When V5MnCo4 (P4/mmm) is calculated with r2SCAN (remark: doubtful), the formation energy from the elements is -0.2 eV per atom.
When AuY4AsSe2 (P2/m) is calculated with PBEsol, the formation energy from the elements is -1.5 eV per atom.
We ran LDA on InSnCu2 (P-3m1) (P-3m1 order with 75% unlike pairs) and found that its formation energy from the elements is 0.0 eV per atom.
When PbCu7 (Fm-3m) is calculated with HSE06, the formation energy from the elements is 0.1 eV per atom.